Calculations on orthorhombic GeSn2SiO8 (Pmmm, No. 47) with LAK (remark: doubtful: it includes the strain energy of another functional's geometry) yield an energy of mixing from GeSi3O8 and GeSn3O8 in the Pmmm structure of 66.76 meV/atom.